When the S-Zn pair (SSi–ZnSi) in diamond cubic elemental silicon [Fd-3m] (N↑ − N↓ equivalent to 1 μB at q = +1 and 0 μB at q = 0) is calculated with DD-r2SCAN, the transition level ε(+/0) measured from the VBM is 0.03 eV and the transition level ε(+/0) measured down from the CBM is 1.12 eV.

We ran RPBE//rev-vdW-DF2 on SiH<sub>2</sub>I<sub>2</sub>* scission to SiH<sub>2</sub>I* + I* over Ni-terminated δ-phase Ni<sub>2</sub>Si (100) (lattice axes b < a < c) carrying 2.9 preadsorbed PF<sub>3</sub> per nm² (1.05 nm² surface supercell) (remark: the layer rearranges into a higher form than its reference, and a lower one may exist) and found that its reverse reaction barrier with respect to separately adsorbed products is 1.20 eV, its E<sub>a</sub>,app (from the gas-phase reactant) is -0.12 eV and its ΔE<sub>a</sub>,app (covered − clean), with gas-phase reference states is 0.97 eV.

When the vapor-phase conversion of NbBr<sub>5</sub> and SiH<sub>2</sub>Cl<sub>2</sub> into NbHBr<sub>4</sub> and SiHBrCl<sub>2</sub> by exchange of ligands is calculated with transition-state theory with Eckart tunneling on ωB97M-V//ωB97X-D3(BJ) (remark: not checked against measurements), the base-10 logarithm of the high-pressure-limit probability of reaction per collision at 100 °C is -14.7, the base-10 logarithm of the high-pressure-limit probability of reaction per collision at 200 °C is -12.9, the base-10 logarithm of the high-pressure-limit probability of reaction per collision at 300 °C is -11.7 and the base-10 logarithm of the high-pressure-limit probability of reaction per collision at 400 °C is -10.8.

When an O atom (of a hydroxyl; neighbours Ga at 1.87 Å (which has 4 O), Ga at 1.94 Å (5 O); H at 0.990 Å; 0.99 Å from the defect) at interstitial H (charge +1; as a hydroxyl; nearest metals Zn at 2.3 Å, Ga at 2.4 Å, Zn at 2.5 Å, Ga at 2.6 Å and Zn at 3.1 Å) in amorphous In-Ga-Zn oxide (In:Ga:Zn = 1:1:4) is calculated with r2SCAN with a full core hole (remark: such values missed their lab check; a learned potential made the glass; includes a lasting rearrangement of the glass), the O K-edge XAS onset shift vs. the same atom in the defect-free structure is 1.67 eV and the O K-edge XANES centroid shift (same atom, with defect minus without) is 0.87 eV.

When the reaction Ir(cod)(Cp)* + H* → Ir(cod)* + CpH* on Ir(100) (cod: 1,5-cyclooctadiene) is calculated with optB88-vdW//rev-vdW-DF2 (remark: the same calculation in rev-vdW-DF2 missed its lab check; the path may rise further; only an estimate, as no saddle converged), the transition-state energy relative to the separately adsorbed reactants is 0.41 eV.

We ran detailed balance with unit sticking on optB88-vdW//rev-vdW-DF2 on CH3CH2CH3 adsorbed on Rh(100) (remark: the same calculation in rev-vdW-DF2 missed its lab check on binding energies) and found that its log10 of the thermal desorption rate constant k<sub>des</sub> in s⁻¹ at 200 °C is 9.9, its log10 of the thermal desorption rate constant k<sub>des</sub> in s⁻¹ at 300 °C is 10.7 and its log10 of the thermal desorption rate constant k<sub>des</sub> in s⁻¹ at 400 °C is 11.3.

When a Ga atom (with a share of the trapped electrons; neighbours O at 1.90, 1.98 and 2.07 Å; nearest metal Zn at 2.58 Å; 1.57 Å from the defect) at an O vacancy holding one H (charge -1; as H on metal; the missing O was bonded to 1 In, 1 Ga and 1 Zn; nearest metals Ga at 1.6 Å, Zn at 1.7 Å, In at 2.5 Å, Zn at 3.2 Å and Ga at 3.2 Å) in a-InGaZnO (In:Ga:Zn = 1:2:1) is calculated with r2SCAN (remark: such values missed their lab check; a learned potential made the glass; metals trap two of the electrons, and in HSE06 such forms are almost never as stable as charge +1), the gallium-71 quadrupolar coupling C_Q is -33.2 MHz and the EFG tensor asymmetry is 0.62.

When the gas-phase reaction MoOF4 + Si(OSiH3)3 → MoF4 + Si(O)(OSiH3)3 (second reactant: a molecular model of an E′ centre, which is a threefold Si with an unpaired electron; surface modeled: silica) is calculated with r2SCAN-D4 on a saddle from the learned potential OrbMol-v2 (remark: not checked against measurements; DFT didn't confirm this saddle), the transition-state electronic energy relative to the separated reactants (doublet path, step 2 of 2) is 154.4 kJ/mol.

We ran HSE06 on Cl on O's site next to interstitial H in monoclinic ZrO2 [P21/c] (charge -1, spin 1/2, on the O site with 3 Zr at a mean 2.09 Å, about C1 symmetry, nucleus: Zr with 6 O at 2.04 to 2.38 Å, 1 H at 2.11 Å and 1 Cl at 2.73 Å, 3.56 Å from the atom with the most spin) (remark: hardly checked against measurements for such a metal; much of the isotropic part may be the PAW potential's error; the isotropic part is numerically unsure by about 3 MHz; the orbital term is left out, and may be large; the isotropic part lacks core polarization) and found that its ⁹¹Zr isotropic hyperfine coupling constant is 4.48 MHz.

We ran B3LYP-D4/C-PCM with no outer waters on aqueous-phase [Ti(C<sub>3</sub>H<sub>5</sub>O<sub>3</sub>)(OH)(H<sub>2</sub>O)<sub>3</sub>]2+ (distorted octahedral, singlet, ligand bound by 1 alcohol O and 1 carboxyl O, protonated at carboxyl O; ligand, in any protonation state: L-lactate) and found that its highest vibrational wavenumber in the harmonic approximation is 3799 1/cm.

When interstitial Fe near the interface of SiO2 on Si(001) (model 2) (1.5 Å into the Si from interface 1, bonded to 4 O at charge +2, bonded to 6 Si at charge -2) is calculated with HISS (remark: one site in one model; one charge is only metastable; includes a wider rearrangement of the stack; the defect moves or rebonds away from this site), the (0/-1) charge transition level above the Si VBM is 2.19 eV.

When Pd on Ru's site in amorphous Ru80P20 (mean over sites) is calculated with RPBE on r2SCAN geometries (remark: not checked against measurements; a learned potential made the glass; sites were chosen for an easy hop of the host's atom), the impurity–vacancy binding energy with a neighboring V_Ru (positive values mean attraction) is 0.26 eV and the energy barrier for hopping into an adjacent Ru vacancy is 0.73 eV.

We ran r2SCAN on P on the Zn site (PZn) in Zn<sub>7</sub>MgSe<sub>8</sub> [F-43m] (ordered alloy, 24g, Se×4 at 2.46 Å on average) and found that its nearest-neighbour P–Se distance, charge state 0 is 2.44 angstrom, its off-centre displacement of the P atom at charge 0 is 0.77 angstrom, its nearest-neighbour P–Zn distance, charge state -1 is 2.37 angstrom and its off-centre displacement of the P atom at charge -1 is 0.87 angstrom.

When the etch step PF3(g) → F (on 2 Mo) + PF2 (near the surface, with no covalent bond to it) (PF3 breaking its P-F bond) on MoS<sub>2</sub> monolayer missing one top S in every 16 (1.40 nm² supercell) is calculated with r2SCAN+rVV10 (remark: its k-points omit Γ, so the gap may be too wide), the energy of the highest occupied state of the initial slab, referenced to vacuum is -6.07 eV and the lowest unoccupied level of the slab relative to the vacuum level before reaction is -4.85 eV.

We ran HSE06 on r2SCAN geometries on a Ga atom (bonded to 4 O; 3.28 Å from the defect) at an O vacancy with one H 3.4 Å away (charge -1; as H on metal; the missing O was bonded to 3 In and 1 Ga; the metals nearest to the vacant site are Ga at 1.5 Å, Zn at 1.9 Å, Ga at 2.2 Å, Zn at 3.2 Å and Ga at 3.3 Å) in InGaZnO<sub>4</sub> (amorphous) (remark: such values missed their lab check; a learned potential made the glass; metals trap two of the electrons, and in HSE06 such forms are almost never as stable as charge +1) and found that its gallium-71 quadrupolar coupling C_Q is 11.9 MHz.

When fluorine trapped by the carbon vacancy in hafnium monocarbide [Fm-3m] (F coordinated by 6 Hf) is calculated with RPBE on rescaled r2SCAN geometries (remark: not checked against measurements), the ZPE-uncorrected E<sub>bind</sub>(F_i–vacancy) with attraction taken as positive is 4.46 eV and the E<sub>b</sub>(F–vacancy) for interstitial F (positive = bound, incl. r²SCAN ZPE) is 4.46 eV.

When an Al atom (bonded to 3 Cl, and to O of the surface) of intact adsorbed AlCl3 on surface-hydroxylated anatase TiO<sub>2</sub>(001) (4.7 OH_t/nm²) (areal coverage of 0.78 per square nanometer) is calculated with PBEsol ΔSCF on r2SCAN+rVV10 geometries (remark: its lab check passed, but had no case like this; the real surface's full reconstruction is left out; its calibration, in a metal, may not carry over), the E<sub>B</sub>(Al 2p3/2) (adsorbate-free surface E<sub>vac</sub> = 0, calibrated to one experimental line) is 79.98 eV.

We ran r2SCAN+rVV10 on a loss peak (mostly the umbrella of CH3 bonded to Si) in the infrared difference spectrum (after less before, reacting groups only, field normal to the surface, 20 cm-1 line width) of the step O-SiMe3* + AlMe2(OiPr) → O-AlMe(OiPr)* + SiMe4 (earlier: SiMe3(NMe2) binds at O-H and loses NMe2 as HNMe2) on α-cristobalite SiO<sub>2</sub>(101) surface with 4.9 single silanol groups per nm² (1.6 nm² supercell) (remark: such values missed their lab check in r2SCAN+rVV10; the product may have lower forms) and found that its ν̃_harm is 1274 1/cm.

When an extra Sb atom in amorphous Ta39Al14N47 (relaxed from the largest voids, mean over sites) is calculated with PBEsol on r2SCAN geometries (remark: the same calculation in r2SCAN missed its lab check; a learned potential made the glass; other atoms move most in some hops; single hops understate the barrier to diffusion), the lowest barrier for a single hop is 2.23 eV and the solution energy at the easiest hop's saddle against bulk Sb is 4.41 eV.

When gaseous MoF5 (name: molybdenum pentafluoride) is calculated with binary-encounter-Bethe (BEB) theory on G0W0 levels//ωB97X-D3(BJ) (remark: not checked against measurements), the total electron-impact ionization cross section at 100 eV is 9.87 Å², the total electron-impact ionization cross section at 200 eV is 9.18 Å², the total electron-impact ionization cross section at 500 eV is 6.13 Å² and the total electron-impact ionization cross section at 1000 eV is 3.92 Å².

We ran r2SCAN on Zr at the coincidence interface between Ru(0001) and bcc Ta(110) (substitution at the most open Ru site, coverage one solute per 0.76 nm², 6:5 surface-cell coincidence, twist 19.5°, Ta strained 0.2%/-1.8%) (remark: not checked against measurements; an idealized interface, with no sites tried inside the Ta) and found that its solute binding energy relative to a substitutional site in bulk Ru, negative if bound is 0.10 eV.

When the Mg-Zn pair (MgGa–ZnGa) in beta-gallia (charge 0, spin 1, on the Ga site with 4 O at a mean 1.84 Å and the Ga site with 6 O at a mean 2.00 Å, about C1 symmetry, nucleus: Zn with 4 O at 1.86 to 2.01 Å, part of the defect, 1.98 Å from the atom with the most spin) is calculated with PBEsol on HSE06 geometries (remark: the ground state is unsure; the isotropic part lacks core polarization), the ⁶⁷Zn Fermi contact parameter a is -11.2 MHz and the Zn-67 anisotropic HFCC A<sub>dip</sub> (A∥ = A<sub>iso</sub> + 2A_dip) is 1.59 MHz.

We ran r2SCAN+rVV10 on the band of the bend of OH bonded to two Hf (mixed with the rock of CH3 bonded to Si; the lower in wavenumber of 2 such; 2 modes per cell) at the reacting site after the step O-H* + SiMe3(NMe2) → O-SiMe3* + HNMe2 on amorphous HfO<sub>2</sub> with a surface OH density of 6.7 nm⁻² (1.2 nm² supercell) (remark: such values missed their lab check in r2SCAN+rVV10; one small patch, and a learned potential made the glass; the product may have lower forms) and found that its lowest harmonic frequency in the band is 753 1/cm, its harmonic vibrational frequency of the band's highest mode is 779 1/cm, its harmonic vibrational frequency for an electric field normal to the surface is 761 1/cm and its harmonic IR band position for light polarized parallel to the surface is 771 1/cm.

When SiH<sub>2</sub>I adsorbed on Ni/Si-terminated NiSi(111) precovered with 1.3 iPr-amd per nm² (1.54 nm² cell, iPr-amd: N,N'-diisopropylacetamidinate) is calculated with rev-vdW-DF2, the adsorbate net charge from Bader charge analysis is -0.23 e, the ΔWF on adsorption is 0.27 eV and the largest harmonic frequency of the adsorbed species is 2214 1/cm.

When the ligand exchange [Cu(H<sub>2</sub>O)<sub>6</sub>]²⁺ + C<sub>5</sub>HF<sub>6</sub>O<sub>2</sub>⁻ ⇄ [Cu(C<sub>5</sub>HF<sub>6</sub>O<sub>2</sub>)(H<sub>2</sub>O)<sub>4</sub>]⁺ + 2 H<sub>2</sub>O in aqueous medium (ligand, in any protonation state: hexafluoroacetylacetonate) is calculated with r2SCAN-D4/SMD//B3LYP-D4 with no outer waters (remark: the same calculation in ωB97M-V/SMD missed its lab check; the method's mean absolute error on like measurements is 10.1 log units), the lg K for complex formation at 25 °C is 10.2.

When an O vacancy with extra NH, near the a-Al<sub>2</sub>O<sub>3</sub>/a-InGaZnO<sub>4</sub> interface (within non-crystalline InGaZnO<sub>4</sub>, 1.5 Å from interface no. 1) is calculated with HISS (remark: one site in one model; a metastable level in HSE06; the passivant doesn't stay bonded at the defect; includes a wider rearrangement of the stack; an unsure charge correction; the same calculation in HSE06 missed its lab check), the Fermi level above the amorphous InGaZnO<sub>4</sub> VBM at which charge states +4 and +3 have equal formation energy is 2.31 eV.

When the reaction MoF5* + Si* → MoF4* + SiF* on Si-terminated tetragonal MoSi2(112) precovered with 16.9 Si per nm² (1.24 nm² cell) is calculated with harmonic transition-state theory on RPBE//rev-vdW-DF2 (remark: the surface itself rearranges; the layer rearranges into a lower form than its reference; an adsorbed state may be short-lived; a ligand has nearly left the adsorbed molecule; the layer has a lower arrangement that the search missed; may be too fast, as any rise to the separated fragments isn't counted), the log10 of the forward rate constant in s⁻¹ at 200 °C, per site at unit coverages is 6.3, the log10 of the forward rate constant in s⁻¹ at 300 °C, per site at unit coverages is 7.3 and the log10 of the forward rate constant in s⁻¹ at 400 °C, per site at unit coverages is 8.1.

We ran RPBE//r2SCAN+rVV10 on the reaction Cl* + H* → HCl(g) (recombinative desorption) at two bonded surface atoms (Ga-Cl and N-H) on otherwise unpassivated GaN(11-20) surface (surface cell area 1.14 nm²) (remark: r2SCAN+rVV10 missed its lab check on barriers; other bonds change too; the saddle covers only part of the step) and found that its activation energy is 1.82 eV, its barrier for the back reaction out of an intermediate is 1.82 eV and its maximum uphill energy along the full pathway through desorption, from any state to any later one is 1.82 eV.

We ran HSE06 on r2SCAN+rVV10 geometries on a bilayer of GaSe-type GaInS2 (S-In-Ga-S from the bottom) on PtSe2 in AbC AbbA stacking (sites labeled bottom to top, uppercase for anions and lowercase for cations, strained to the same lattice parameter) (remark: not checked against measurements) and found that its VB edge position at Γ relative to E<sub>vac</sub> on the upper side is -5.614 eV, its projected weight of the highest-energy valence band state on layer 1 from the bottom is 100 %, its projected weight of the highest-energy valence band state on layer 2 from the bottom is 0.00 %, its energy of the conduction band bottom at the zone centre with the top-side vacuum level set to zero is -3.689 eV, its layer-projected weight of the conduction band minimum (CBM) on layer 1 from the bottom is 3 % and its layer-projected weight of the conduction band minimum (CBM) on layer 2 from the bottom is 97 %.

We ran r2SCAN+rVV10 on the reaction O(surface) + H2S(g) → S(surface) + H2O(g) on initially bare α-Al2O3(0001), after replacing 7.3 O per nm² by S (surface unit cell of 1.37 nm²) (remark: not checked against measurements; a rebuilt layer, which a real surface needn't reach) and found that its mean energy of reaction for building up this coverage from zero is 0.70 eV and its mean differential reaction energy over the coverage step from 5.1 per nm² to this coverage is 0.75 eV.

When NiCp adsorbed on Al-terminated NiAl(100) is calculated with rev-vdW-DF2, the adsorbate net charge from Bader charge analysis is -1.40 e, the work function shift on adsorption at 1 adsorbate per 1.0 nm² is -0.52 eV and the largest harmonic frequency of the adsorbed species is 3145 1/cm.

When a free-standing (111) film of 6 cation layers cut from monoclinic (P21/c) ZrO2 (bare, doped with 1 Ge for Zr per 49 Å² cell, dopants in the outermost cation layer) is calculated with r2SCAN on r2SCAN+rVV10 geometries (remark: not checked against measurements; includes a lasting rearrangement of the host), the Ge dissolution energy from rutile-phase GeO<sub>2</sub>, with monoclinic ZrO<sub>2</sub> as by-product is 0.339 eV per Ge and the change in E<sub>vac</sub>(dopant side) − E<sub>vac</sub>(far side) due to doping is 0.40 eV.